Simulation summary

- TaW5 (space group Cmmm): HSE06 density of states within about 0.2 eV of the Fermi level 0.244 states/eV per atom, shear modulus (Hill average) 143.6 GPa, Young's modulus (Hill average) 373.0 GPa, Poisson's ratio (Hill average) 0.299, longitudinal speed of sound in a polycrystal 5.146 km/s, transverse speed of sound in a polycrystal 2.756 km/s
- ordered Ge0.125Si0.875 (space group R3), with the lattice vectors of SnSi7: PBEsol density of states within about 0.2 eV of the Fermi level 0.145 states/eV per atom